Calculated properties

At the r2SCAN+rVV10 level, PbThI6 in P-31c shows a per-axis rms displacement of Pb atoms from equilibrium at 0 K of 0.044 Å, a per-axis rms displacement of Th atoms from equilibrium at 0 K of 0.037 Å and a per-axis rms displacement of I atoms from equilibrium at 0 K of 0.052 Å.
According to r2SCAN+rVV10, Ba2ZnSe3 in Pnma has a per-axis rms displacement of Ba atoms from equilibrium at 0 K of 0.040 Å, a per-axis rms displacement of Zn atoms from equilibrium at 0 K of 0.048 Å and a per-axis rms displacement of Se atoms from equilibrium at 0 K of 0.045 Å.
According to r2SCAN, rhombohedral LuKO2 in R-3m has a per-axis rms displacement of K atoms from equilibrium at 0 K of 0.055 Å, a per-axis rms displacement of Lu atoms from equilibrium at 0 K of 0.029 Å and a per-axis rms displacement of O atoms from equilibrium at 0 K of 0.055 Å.
At the r2SCAN level, zinc-blende GaN in F-43m shows a per-axis rms displacement of Ga atoms from equilibrium at 0 K of 0.035 Å and a per-axis rms displacement of N atoms from equilibrium at 0 K of 0.048 Å.
At the r2SCAN level, orthorhombic SrO3 in Aea2 shows a per-axis rms displacement of Sr atoms from equilibrium at 0 K of 0.044 Å and a per-axis rms displacement of O atoms from equilibrium at 0 K of 0.067 Å.
According to r2SCAN+rVV10, Hg3HfSe2Cl6 in P21/c has a per-axis rms displacement of Hg atoms from equilibrium at 0 K of 0.044 Å, a per-axis rms displacement of Hf atoms from equilibrium at 0 K of 0.037 Å, a per-axis rms displacement of Se atoms from equilibrium at 0 K of 0.045 Å and a per-axis rms displacement of Cl atoms from equilibrium at 0 K of 0.065 Å.
At the r2SCAN level, monoclinic Zn3Rb2O4 in C2/c shows a per-axis rms displacement of Rb atoms from equilibrium at 0 K of 0.048 Å, a per-axis rms displacement of Zn atoms from equilibrium at 0 K of 0.043 Å and a per-axis rms displacement of O atoms from equilibrium at 0 K of 0.060 Å.
At the r2SCAN+U level, FeRhF6 in R-3 shows a per-axis rms displacement of Fe atoms from equilibrium at 0 K of 0.039 Å, a per-axis rms displacement of Rh atoms from equilibrium at 0 K of 0.032 Å and a per-axis rms displacement of F atoms from equilibrium at 0 K of 0.060 Å.
At the r2SCAN level, monoclinic CuLa2S4 in P21/c shows a per-axis rms displacement of La atoms from equilibrium at 0 K of 0.038 Å, a per-axis rms displacement of Cu atoms from equilibrium at 0 K of 0.058 Å and a per-axis rms displacement of S atoms from equilibrium at 0 K of 0.055 Å.
According to r2SCAN, Ca6Sn2NF in Fm-3m has a per-axis rms displacement of Ca atoms from equilibrium at 0 K of 0.054 Å, a per-axis rms displacement of Sn atoms from equilibrium at 0 K of 0.040 Å, a per-axis rms displacement of N atoms from equilibrium at 0 K of 0.057 Å and a per-axis rms displacement of F atoms from equilibrium at 0 K of 0.068 Å.
According to r2SCAN, monoclinic Mo2ScO7F in P2/c has a per-axis rms displacement of Sc atoms from equilibrium at 0 K of 0.041 Å, a per-axis rms displacement of Mo atoms from equilibrium at 0 K of 0.032 Å, a per-axis rms displacement of O atoms from equilibrium at 0 K of 0.059 Å and a per-axis rms displacement of F atoms from equilibrium at 0 K of 0.068 Å.
According to r2SCAN+rVV10, monoclinic Ca3Sr2As4 in P21/c has a per-axis rms displacement of Sr atoms from equilibrium at 0 K of 0.045 Å, a per-axis rms displacement of Ca atoms from equilibrium at 0 K of 0.053 Å and a per-axis rms displacement of As atoms from equilibrium at 0 K of 0.045 Å.
At the r2SCAN level, tetragonal MgCuO2 in I41/amd shows a per-axis rms displacement of Cu atoms from equilibrium at 0 K of 0.039 Å, a per-axis rms displacement of Mg atoms from equilibrium at 0 K of 0.049 Å and a per-axis rms displacement of O atoms from equilibrium at 0 K of 0.053 Å.
According to r2SCAN, triclinic ZnAg2BaF8 in P-1 has a per-axis rms displacement of Ag atoms from equilibrium at 0 K of 0.042 Å, a per-axis rms displacement of Ba atoms from equilibrium at 0 K of 0.040 Å, a per-axis rms displacement of Zn atoms from equilibrium at 0 K of 0.044 Å and a per-axis rms displacement of F atoms from equilibrium at 0 K of 0.069 Å.
At the r2SCAN level, tetragonal BYF (BaY2F8) in P4/mmm shows a per-axis rms displacement of Ba atoms from equilibrium at 0 K of 0.038 Å, a per-axis rms displacement of Y atoms from equilibrium at 0 K of 0.037 Å and a per-axis rms displacement of F atoms from equilibrium at 0 K of 0.063 Å.
According to r2SCAN, Mg2GeO4 in Imma has a per-axis rms displacement of Mg atoms from equilibrium at 0 K of 0.048 Å, a per-axis rms displacement of Ge atoms from equilibrium at 0 K of 0.033 Å and a per-axis rms displacement of O atoms from equilibrium at 0 K of 0.050 Å.
At the r2SCAN level, orthorhombic Mn3B4 in Immm shows a per-axis rms displacement of Mn atoms from equilibrium at 0 K of 0.036 Å and a per-axis rms displacement of B atoms from equilibrium at 0 K of 0.053 Å.
According to r2SCAN+U, monoclinic manganese metagermanate has a per-axis rms displacement of Mn atoms from equilibrium at 0 K of 0.045 Å, a per-axis rms displacement of Ge atoms from equilibrium at 0 K of 0.036 Å and a per-axis rms displacement of O atoms from equilibrium at 0 K of 0.057 Å.
At the r2SCAN level, orthorhombic Pd5Fe3 in Cmmm shows a per-axis rms displacement of Fe atoms from equilibrium at 0 K of 0.045 Å and a per-axis rms displacement of Pd atoms from equilibrium at 0 K of 0.036 Å.
At the r2SCAN+rVV10 level, minyulite (KAl2(PO4)2(OH)·4H2O) shows a per-axis rms displacement of K atoms from equilibrium at 0 K of 0.062 Å, a per-axis rms displacement of Al atoms from equilibrium at 0 K of 0.045 Å, a per-axis rms displacement of H atoms from equilibrium at 0 K of 0.137 Å, a per-axis rms displacement of P atoms from equilibrium at 0 K of 0.040 Å and a per-axis rms displacement of O atoms from equilibrium at 0 K of 0.060 Å.
At the r2SCAN level, hexagonal FeMnSi in P-62m shows a per-axis rms displacement of Mn atoms from equilibrium at 0 K of 0.043 Å, a per-axis rms displacement of Fe atoms from equilibrium at 0 K of 0.039 Å and a per-axis rms displacement of Si atoms from equilibrium at 0 K of 0.046 Å.
According to r2SCAN, YAsS in Pnma has a per-axis rms displacement of Y atoms from equilibrium at 0 K of 0.038 Å, a per-axis rms displacement of As atoms from equilibrium at 0 K of 0.041 Å and a per-axis rms displacement of S atoms from equilibrium at 0 K of 0.048 Å.
At the r2SCAN level, monoclinic Ca4SrP8 in C2/m shows a per-axis rms displacement of Sr atoms from equilibrium at 0 K of 0.044 Å, a per-axis rms displacement of Ca atoms from equilibrium at 0 K of 0.053 Å and a per-axis rms displacement of P atoms from equilibrium at 0 K of 0.050 Å.
According to r2SCAN+U, triclinic SrMgVP2O8 in P-1 has a per-axis rms displacement of Sr atoms from equilibrium at 0 K of 0.042 Å, a per-axis rms displacement of Mg atoms from equilibrium at 0 K of 0.054 Å, a per-axis rms displacement of V atoms from equilibrium at 0 K of 0.040 Å, a per-axis rms displacement of P atoms from equilibrium at 0 K of 0.040 Å and a per-axis rms displacement of O atoms from equilibrium at 0 K of 0.057 Å.
At the r2SCAN+rVV10 level, rhombohedral tristrontium dibismuthide (Sr3Bi2) in R-3 shows a per-axis rms displacement of Sr atoms from equilibrium at 0 K of 0.048 Å and a per-axis rms displacement of Bi atoms from equilibrium at 0 K of 0.037 Å.
At the r2SCAN level, tetragonal zinc antimonate (ZnSb2O6) in P42/mnm shows a per-axis rms displacement of Zn atoms from equilibrium at 0 K of 0.041 Å, a per-axis rms displacement of Sb atoms from equilibrium at 0 K of 0.028 Å and a per-axis rms displacement of O atoms from equilibrium at 0 K of 0.053 Å.
At the r2SCAN level, orthorhombic chromium phosphide (CrP) in Pnma shows a per-axis rms displacement of Cr atoms from equilibrium at 0 K of 0.039 Å and a per-axis rms displacement of P atoms from equilibrium at 0 K of 0.045 Å.
At the r2SCAN+U level, rhombohedral MnMg2BiO6 in R3 shows a per-axis rms displacement of Bi atoms from equilibrium at 0 K of 0.029 Å, a per-axis rms displacement of Mg atoms from equilibrium at 0 K of 0.049 Å, a per-axis rms displacement of Mn atoms from equilibrium at 0 K of 0.035 Å and a per-axis rms displacement of O atoms from equilibrium at 0 K of 0.054 Å.
At the r2SCAN level, triclinic Mo3FeS4 in P-1 shows a per-axis rms displacement of Fe atoms from equilibrium at 0 K of 0.053 Å, a per-axis rms displacement of Mo atoms from equilibrium at 0 K of 0.031 Å and a per-axis rms displacement of S atoms from equilibrium at 0 K of 0.047 Å.
According to r2SCAN+rVV10, monoclinic BiMg3Sb in P21/m has a per-axis rms displacement of Mg atoms from equilibrium at 0 K of 0.065 Å, a per-axis rms displacement of Bi atoms from equilibrium at 0 K of 0.041 Å and a per-axis rms displacement of Sb atoms from equilibrium at 0 K of 0.042 Å.
At the r2SCAN+rVV10 level, orthorhombic silver sulfide (Ag2S) in P21212 shows a per-axis rms displacement of Ag atoms from equilibrium at 0 K of 0.050 Å and a per-axis rms displacement of S atoms from equilibrium at 0 K of 0.056 Å.
At the r2SCAN level, orthorhombic InPdCa in Pnma shows a per-axis rms displacement of Ca atoms from equilibrium at 0 K of 0.055 Å, a per-axis rms displacement of Pd atoms from equilibrium at 0 K of 0.043 Å and a per-axis rms displacement of In atoms from equilibrium at 0 K of 0.040 Å.